Relaxed structures from a DFT study of SiH2I adsorbed on Si-terminated IrSi(011) (axes b < a < c) precovered with 19.1 Ir per nm²

They can include metastable forms and reference structures, such as a clean host or a free molecule. Learned potentials proposed many of the starting structures, and made any amorphous part.

A slab (H2IIr78Si49), relaxed in rev-vdW-DF2 with the first 48 atoms held:
130
Lattice="13.176 0 0 -5.5698 11.9409 0 0 0 27.5" pbc="T T F"
Si 6.923 2.416 6
Si -0.296 2.818 6
Si 2.237 5.401 6
Si 8.194 5.803 6
Si -2.449 8.386 6
Si 3.507 8.788 6
Si 6.04 11.371 6
Si -1.179 11.774 6
Ir 0.398 0.6 6.788
Ir 4.62 2.107 6.788
Ir 8.888 3.585 6.788
Ir -0.066 5.092 6.788
Ir 4.201 6.571 6.788
Ir 8.423 8.078 6.788
Ir -0.485 9.556 6.788
Ir 3.737 11.063 6.788
Ir 6.696 0.194 7.05
Ir 10.963 1.672 7.05
Ir 2.009 3.179 7.05
Ir 6.277 4.657 7.05
Ir -2.677 6.164 7.05
Ir 1.59 7.643 7.05
Ir 5.812 9.15 7.05
Ir -3.096 10.628 7.05
Si 2.703 0.961 7.837
Si 8.66 1.364 7.837
Si 11.193 3.947 7.837
Si 3.973 4.349 7.837
Si 6.506 6.932 7.837
Si -0.713 7.334 7.837
Si 1.82 9.917 7.837
Si 7.777 10.319 7.837
Si 12.434 0.724 8.916
Si 5.215 1.126 8.916
Si 7.747 3.709 8.916
Si 0.528 4.111 8.916
Si 3.061 6.694 8.916
Si 9.018 7.096 8.916
Si -1.625 9.68 8.916
Si 4.331 10.082 8.916
Ir 10.131 0.415 9.704
Ir 1.222 1.894 9.704
Ir 5.444 3.401 9.704
Ir 9.712 4.879 9.704
Ir 0.758 6.386 9.704
Ir 5.025 7.864 9.704
Ir -3.929 9.371 9.704
Ir 0.339 10.849 9.704
Ir 7.52 1.522 9.902
Ir -1.837 7.498 9.902
Ir -2.271 11.935 9.941
Ir -1.372 2.993 10.028
Ir 2.855 4.475 9.96
Ir 7.098 5.951 9.999
Ir 2.433 8.969 10.041
Ir 6.662 10.469 9.961
Si -1.192 5.308 10.688
Si 7.318 8.254 10.747
Si 2.561 11.31 10.732
Si 3.525 2.258 10.838
Si 9.464 2.649 10.806
Si 4.84 5.594 10.831
Si 0.124 8.628 10.785
Si -4.548 11.618 10.788
Si -0.793 11.053 11.728
Si 0.13 1.968 11.835
Si 8.545 4.996 11.768
Si 1.357 5.356 11.817
Si 3.876 7.919 11.821
Si -3.306 8.542 11.823
Si 5.162 11.335 11.795
Si 6.078 2.599 11.875
Ir -2.633 6.297 12.447
Ir 5.822 9.139 12.529
Ir 6.806 0.418 12.617
Ir 10.9 1.652 12.551
Ir 2.042 3.216 12.612
Ir 1.512 7.621 12.613
Ir -3.074 10.842 12.6
Ir -0.637 4.165 12.692
Ir 3.196 10.141 12.669
Ir 3.585 5.753 12.846
Ir 8.015 7.396 12.842
Ir -1.126 8.738 12.791
Ir 7.373 11.704 12.842
Ir 8.299 2.839 12.914
Ir 6.316 4.877 12.851
Ir 4.212 1.425 12.987
Si 8.973 0.537 13.614
Si -0.519 6.515 13.64
Si 4.48 3.603 13.859
Si 10.557 3.672 13.921
Si 5.843 7.007 13.871
Si 8.235 9.558 13.876
Si 1.275 9.654 13.972
Ir -0.623 10.96 14.087
Ir 8.777 5.172 14.21
Si 2.218 0.83 14.269
Ir 0.056 2.093 14.343
Ir 3.785 8.053 14.415
Ir -3.19 7.648 14.855
Ir 11.151 0.487 15.019
Ir 2.422 4.207 15.115
Ir 1.626 6.588 15.128
Ir -0.174 4.657 15.237
Ir 6.187 9.922 15.157
Ir -2.936 10.3 15.208
Ir 3.653 10.616 15.219
Ir 6.483 2.22 15.284
Ir 6.245 4.939 15.601
Ir -5.147 11.691 15.645
Ir 4.329 0.709 15.911
Ir 8.838 1.26 15.853
Ir -0.712 7.36 15.85
Ir 1.221 11.563 15.851
Ir 11.014 2.88 16.001
Ir 10.622 5.428 16.108
Ir 5.974 7.576 16.121
Ir 1.609 8.923 16.099
Ir 3.918 6.011 16.162
Ir 1.908 1.99 16.322
Ir 8.49 3.764 16.34
Ir 4.411 3.313 16.412
Ir 8.213 6.41 16.356
Ir 8.247 8.992 16.424
Ir -0.69 9.957 16.529
H 0.858 0.684 17.053
Si 3.581 1.662 17.909
I -2.865 9.585 18.058
H 3.702 1.384 19.377

A slab (H2IIr78Si49), relaxed in rev-vdW-DF2 with the first 48 atoms held:
130
Lattice="13.176 0 0 -5.5698 11.9409 0 0 0 27.5" pbc="T T F"
Si 6.923 2.416 6
Si -0.296 2.818 6
Si 2.237 5.401 6
Si 8.194 5.803 6
Si -2.449 8.386 6
Si 3.507 8.788 6
Si 6.04 11.371 6
Si -1.179 11.774 6
Ir 0.398 0.6 6.788
Ir 4.62 2.107 6.788
Ir 8.888 3.585 6.788
Ir -0.066 5.092 6.788
Ir 4.201 6.571 6.788
Ir 8.423 8.078 6.788
Ir -0.485 9.556 6.788
Ir 3.737 11.063 6.788
Ir 6.696 0.194 7.05
Ir 10.963 1.672 7.05
Ir 2.009 3.179 7.05
Ir 6.277 4.657 7.05
Ir -2.677 6.164 7.05
Ir 1.59 7.643 7.05
Ir 5.812 9.15 7.05
Ir -3.096 10.628 7.05
Si 2.703 0.961 7.837
Si 8.66 1.364 7.837
Si 11.193 3.947 7.837
Si 3.973 4.349 7.837
Si 6.506 6.932 7.837
Si -0.713 7.334 7.837
Si 1.82 9.917 7.837
Si 7.777 10.319 7.837
Si 12.434 0.724 8.916
Si 5.215 1.126 8.916
Si 7.747 3.709 8.916
Si 0.528 4.111 8.916
Si 3.061 6.694 8.916
Si 9.018 7.096 8.916
Si -1.625 9.68 8.916
Si 4.331 10.082 8.916
Ir 10.131 0.415 9.704
Ir 1.222 1.894 9.704
Ir 5.444 3.401 9.704
Ir 9.712 4.879 9.704
Ir 0.758 6.386 9.704
Ir 5.025 7.864 9.704
Ir -3.929 9.371 9.704
Ir 0.339 10.849 9.704
Ir 7.534 1.533 9.908
Ir 7.104 5.947 9.94
Ir -1.849 7.497 9.916
Ir -1.358 3.011 10.014
Ir 2.867 4.514 10.021
Ir 2.429 8.968 10.024
Ir 6.673 10.475 10.035
Ir -2.264 11.924 9.978
Si 9.499 2.675 10.744
Si -1.245 5.346 10.739
Si 2.594 11.286 10.695
Si 3.515 2.274 10.791
Si 4.873 5.628 10.795
Si 7.333 8.225 10.813
Si 0.092 8.624 10.828
Si -4.488 11.581 10.82
Si 0.131 2.01 11.814
Si 6.063 2.567 11.835
Si 8.606 5.104 11.757
Si 1.334 5.387 11.82
Si 3.924 7.988 11.812
Si -0.798 10.98 11.793
Si 5.148 11.336 11.815
Si -3.273 8.566 11.882
Ir 6.763 0.337 12.483
Ir 10.906 1.665 12.515
Ir 1.532 7.639 12.574
Ir 2.095 3.248 12.67
Ir -0.613 4.179 12.673
Ir 6.304 4.85 12.724
Ir -2.575 6.36 12.653
Ir 5.881 9.221 12.702
Ir 3.172 10.147 12.692
Ir 8.272 2.781 12.757
Ir 3.603 5.791 12.818
Ir -3.031 10.841 12.825
Ir 7.411 11.752 12.829
Ir 4.245 1.389 12.883
Ir 8.048 7.378 12.894
Ir -1.08 8.782 12.947
Si 8.911 0.566 13.586
Si -0.446 6.522 13.733
Si 8.188 9.595 13.745
Si 4.382 3.632 13.753
Si 5.855 6.959 13.829
Si 2.049 1.037 13.876
Si 10.542 3.67 13.85
Si 1.212 9.598 13.979
Ir 8.691 4.99 14.15
Ir -0.559 11.083 14.26
Ir -0.056 2.102 14.388
Ir 3.797 8.065 14.4
Ir 11.017 0.502 14.982
Ir 6.282 1.673 14.984
Ir 1.738 6.457 15.01
Ir -0.345 4.649 15.246
Ir 3.489 10.677 15.239
Ir 2.045 3.859 15.334
Ir -2.604 8.022 15.43
Ir 5.84 9.748 15.364
Ir 6.474 4.501 15.489
Ir 4.072 5.501 15.517
Ir -2.981 10.728 15.544
Ir 7.728 11.522 15.547
Ir 8.677 1.376 15.803
Ir 10.907 2.886 15.956
Ir 4.362 2.988 16.003
Ir 8.273 9.053 15.989
Ir 2.039 1.424 16.129
Ir 8.448 6.519 16.075
Ir 6.015 7.265 16.074
Ir 1.699 8.842 16.08
Ir -0.33 7.224 16.239
Ir 1.236 11.396 16.243
Ir 4.404 0.43 16.338
Ir -2.468 5.428 16.476
Ir -0.784 9.713 16.492
Ir 8.655 3.888 16.696
Si -1.03 6.049 18.181
H -0.032 5.096 18.755
I 7.517 3.305 18.898
H -1.606 6.873 19.29

A slab (H2IIr78Si49), relaxed in rev-vdW-DF2 with the first 48 atoms held:
130
Lattice="13.176 0 0 -5.5698 11.9409 0 0 0 27.5" pbc="T T F"
Si 6.923 2.416 6
Si -0.296 2.818 6
Si 2.237 5.401 6
Si 8.194 5.803 6
Si -2.449 8.386 6
Si 3.507 8.788 6
Si 6.04 11.371 6
Si -1.179 11.774 6
Ir 0.398 0.6 6.788
Ir 4.62 2.107 6.788
Ir 8.888 3.585 6.788
Ir -0.066 5.092 6.788
Ir 4.201 6.571 6.788
Ir 8.423 8.078 6.788
Ir -0.485 9.556 6.788
Ir 3.737 11.063 6.788
Ir 6.696 0.194 7.05
Ir 10.963 1.672 7.05
Ir 2.009 3.179 7.05
Ir 6.277 4.657 7.05
Ir -2.677 6.164 7.05
Ir 1.59 7.643 7.05
Ir 5.812 9.15 7.05
Ir -3.096 10.628 7.05
Si 2.703 0.961 7.837
Si 8.66 1.364 7.837
Si 11.193 3.947 7.837
Si 3.973 4.349 7.837
Si 6.506 6.932 7.837
Si -0.713 7.334 7.837
Si 1.82 9.917 7.837
Si 7.777 10.319 7.837
Si 12.434 0.724 8.916
Si 5.215 1.126 8.916
Si 7.747 3.709 8.916
Si 0.528 4.111 8.916
Si 3.061 6.694 8.916
Si 9.018 7.096 8.916
Si -1.625 9.68 8.916
Si 4.331 10.082 8.916
Ir 10.131 0.415 9.704
Ir 1.222 1.894 9.704
Ir 5.444 3.401 9.704
Ir 9.712 4.879 9.704
Ir 0.758 6.386 9.704
Ir 5.025 7.864 9.704
Ir -3.929 9.371 9.704
Ir 0.339 10.849 9.704
Ir 7.536 1.535 9.914
Ir 7.096 5.939 9.95
Ir -1.839 7.5 9.918
Ir -2.277 11.918 9.948
Ir 2.857 4.488 9.968
Ir 6.666 10.473 9.983
Ir -1.369 3.007 10.061
Ir 2.434 8.983 10.052
Si 2.575 11.313 10.745
Si 3.534 2.256 10.813
Si 9.5 2.655 10.83
Si -1.23 5.342 10.752
Si 4.842 5.62 10.804
Si 7.341 8.219 10.793
Si 0.124 8.622 10.816
Si -4.543 11.618 10.809
Si 8.601 5.064 11.739
Si -0.806 11.036 11.719
Si 0.114 2.002 11.841
Si 6.098 2.6 11.842
Si 1.354 5.408 11.826
Si 3.883 7.969 11.822
Si -3.283 8.564 11.849
Si 5.136 11.416 11.827
Ir 6.804 0.401 12.578
Ir 2.051 3.226 12.585
Ir -2.564 6.38 12.618
Ir 5.836 9.175 12.551
Ir 10.909 1.737 12.704
Ir -0.592 4.214 12.707
Ir 1.524 7.664 12.66
Ir 3.205 10.181 12.717
Ir -3.091 10.88 12.688
Ir 8.25 2.846 12.845
Ir 6.327 4.914 12.772
Ir 3.614 5.801 12.831
Ir -1.115 8.801 12.839
Ir 7.338 11.732 12.826
Ir 4.242 1.484 12.948
Ir 8.058 7.43 12.92
Si 8.903 0.635 13.712
Si 4.526 3.657 13.796
Si -0.459 6.571 13.76
Si 8.233 9.63 13.753
Si 5.833 7.025 13.858
Si 1.254 9.705 14.015
Ir 8.783 5.089 14.105
Ir -0.634 11.074 14.069
Si 2.225 1.017 14.232
Si 10.722 3.744 14.159
Ir 0.105 2.059 14.351
Ir 3.801 8.114 14.435
Ir 2.442 4.242 15.013
Ir 11.074 0.612 15.132
Ir 6.107 10.076 15.078
Ir 1.712 6.623 15.16
Ir 6.588 2.257 15.329
Ir -0.125 4.642 15.275
Ir -2.686 8.138 15.311
Ir 3.608 10.7 15.283
Ir -2.993 10.802 15.379
Ir 6.327 5.053 15.522
Ir 4.353 0.828 15.914
Ir 1.162 11.564 15.884
Ir -5.301 11.818 15.92
Ir 8.808 1.318 16.02
Ir -2.553 5.512 15.967
Ir 8.349 6.674 16.022
Ir 4.006 6.043 16.133
Ir -0.509 7.269 16.101
Ir 6.009 7.696 16.075
Ir 1.69 8.988 16.147
Ir 8.301 9.196 16.081
Ir 4.465 3.362 16.163
Ir 10.954 2.889 16.323
Ir 8.525 3.883 16.341
Ir -0.81 9.842 16.311
Ir 2.017 2.004 16.416
I 0.09 3.522 17.739
Si 1.314 0.287 17.972
H -3.249 11.308 18.584
H 0.4 0.735 19.076

A slab (H2IIr78Si49), relaxed in rev-vdW-DF2 with the first 48 atoms held:
130
Lattice="13.176 0 0 -5.5698 11.9409 0 0 0 27.5" pbc="T T F"
Si 6.923 2.416 6
Si -0.296 2.818 6
Si 2.237 5.401 6
Si 8.194 5.803 6
Si -2.449 8.386 6
Si 3.507 8.788 6
Si 6.04 11.371 6
Si -1.179 11.774 6
Ir 0.398 0.6 6.788
Ir 4.62 2.107 6.788
Ir 8.888 3.585 6.788
Ir -0.066 5.092 6.788
Ir 4.201 6.571 6.788
Ir 8.423 8.078 6.788
Ir -0.485 9.556 6.788
Ir 3.737 11.063 6.788
Ir 6.696 0.194 7.05
Ir 10.963 1.672 7.05
Ir 2.009 3.179 7.05
Ir 6.277 4.657 7.05
Ir -2.677 6.164 7.05
Ir 1.59 7.643 7.05
Ir 5.812 9.15 7.05
Ir -3.096 10.628 7.05
Si 2.703 0.961 7.837
Si 8.66 1.364 7.837
Si 11.193 3.947 7.837
Si 3.973 4.349 7.837
Si 6.506 6.932 7.837
Si -0.713 7.334 7.837
Si 1.82 9.917 7.837
Si 7.777 10.319 7.837
Si 12.434 0.724 8.916
Si 5.215 1.126 8.916
Si 7.747 3.709 8.916
Si 0.528 4.111 8.916
Si 3.061 6.694 8.916
Si 9.018 7.096 8.916
Si -1.625 9.68 8.916
Si 4.331 10.082 8.916
Ir 10.131 0.415 9.704
Ir 1.222 1.894 9.704
Ir 5.444 3.401 9.704
Ir 9.712 4.879 9.704
Ir 0.758 6.386 9.704
Ir 5.025 7.864 9.704
Ir -3.929 9.371 9.704
Ir 0.339 10.849 9.704
Ir 7.537 1.528 9.915
Ir 7.102 5.954 9.938
Ir -1.851 7.496 9.911
Ir -1.37 3.002 10.025
Ir 2.864 4.514 9.976
Ir 2.431 8.959 10.024
Ir -2.262 11.912 9.984
Ir 6.661 10.462 10.053
Si 3.53 2.272 10.719
Si -1.24 5.339 10.726
Si 2.596 11.276 10.697
Si 9.496 2.669 10.76
Si 4.853 5.638 10.774
Si 0.099 8.618 10.804
Si -4.485 11.563 10.803
Si 7.319 8.213 10.863
Si 8.578 5.083 11.736
Si 0.069 1.973 11.802
Si 6.062 2.529 11.812
Si 1.331 5.37 11.793
Si 3.934 7.967 11.82
Si -0.812 10.954 11.802
Si 5.11 11.296 11.825
Si -3.317 8.554 11.881
Ir 6.737 0.294 12.477
Ir 10.869 1.627 12.548
Ir 2.069 3.182 12.518
Ir 6.298 4.823 12.647
Ir -2.585 6.38 12.609
Ir 1.525 7.609 12.568
Ir 8.246 2.761 12.749
Ir -0.611 4.17 12.668
Ir 3.134 10.12 12.701
Ir 4.218 1.377 12.802
Ir 3.585 5.75 12.803
Ir 5.852 9.196 12.765
Ir -3.059 10.799 12.84
Ir 7.381 11.704 12.776
Ir -1.073 8.793 12.916
Ir 8.018 7.353 12.989
Si 8.845 0.545 13.645
Si 1.984 1.03 13.736
Si 4.372 3.575 13.705
Si -0.429 6.501 13.659
Si 8.158 9.589 13.791
Si 1.107 9.613 13.94
Si 10.652 3.593 13.971
Si 5.837 6.847 13.969
Ir 8.799 4.952 14.095
Ir -0.621 11.151 14.306
Ir -0.133 2.036 14.387
Ir 3.756 8.027 14.375
Ir 10.937 0.459 15.009
Ir 6.174 1.505 15.045
Ir 1.72 6.348 14.994
Ir 2.058 3.779 15.112
Ir -2.75 7.994 15.175
Ir 6.414 4.134 15.325
Ir -0.323 4.588 15.271
Ir 3.423 10.584 15.256
Ir 5.803 9.77 15.437
Ir 4.145 5.477 15.49
Ir 7.689 11.489 15.509
Ir -2.994 10.752 15.594
Ir 8.607 1.318 15.876
Ir 8.134 6.507 15.92
Ir 1.994 1.375 15.986
Ir 4.246 2.896 15.98
Ir -0.528 7.09 15.978
Ir 1.59 8.747 16.003
Ir 8.272 9.066 16.049
Ir 10.885 2.8 16.078
Ir 10.53 5.463 16.053
Ir 5.822 7.364 16.207
Ir 1.228 11.298 16.296
Ir 8.578 3.884 16.472
Ir -0.857 9.561 16.537
Ir 4.371 0.355 16.585
Si -1.391 9.635 18.738
I 3.892 0.292 19.215
H -2.733 9.176 19.208
H -0.352 9.304 19.76
